Calculated properties

B2GP-PLYP-D3(BJ)//ωB97X-D3(BJ) run on gas-phase ion-pair formation e⁻ + GeHEt3 → GeHEt2⁻ + C2H5⁺ + e⁻ (remark: not checked against measurements) finished: thermochemical reaction threshold ΔE(0 K) = 10.03 eV
ωB97M-V//ωB97X-D3(BJ) run on gas-phase dissociative electron attachment e⁻ + SiMe(NEt2) → SiMe⁻ + NEt2 (remark: not checked against measurements) finished: thermochemical reaction threshold ΔE(0 K) = 3.31 eV
CCSD(T)//ωB97X-D3(BJ) run on gas-phase dissociative ionization e⁻ + AlMe2(SMe) → AlMe2 + SMe⁺ + 2 e⁻ (remark: not checked against measurements) finished: thermochemical reaction threshold ΔE(0 K) = 13.19 eV
B2GP-PLYP-D3(BJ)//ωB97X-D3(BJ) run on gas-phase ion-pair formation e⁻ + MoCl4(NCMe)2 → MoCl4(NCMe)⁻ + MeCN⁺ + e⁻, NCMe: acetonitrile (remark: not checked against measurements) finished: thermochemical reaction threshold ΔE(0 K) = 10.30 eV
CCSD(T)//ωB97X-D3(BJ) run on the gas-phase ion-pair formation e⁻ + ZnMe(OMe) → Zn(OMe)⁻ + CH3⁺ + e⁻ (remark: not checked against measurements) finished: thermochemical reaction threshold ΔE(0 K) = 11.42 eV
PBE0-D3(BJ)//ωB97X-D3(BJ) run on gas-phase dissociative ionization e⁻ + SeEtF → SeEt + F⁺ + 2 e⁻ (remark: not checked against measurements) finished: thermochemical reaction threshold ΔE(0 K) = 20.83 eV
B2GP-PLYP-D3(BJ)//ωB97X-D3(BJ) run on gas-phase dissociative ionization e⁻ + Nb(vinyl)F4 → Nb(vinyl)F3⁺ (rearranged) + F + 2 e⁻ (remark: not checked against measurements) finished: thermochemical reaction threshold ΔE(0 K) = 12.72 eV
B2GP-PLYP-D3(BJ)//ωB97X-D3(BJ) run on gas-phase dissociative ionization e⁻ + AsMe2Ph → AsMePh + CH3⁺ + 2 e⁻ (remark: not checked against measurements) finished: thermochemical reaction threshold ΔE(0 K) = 12.42 eV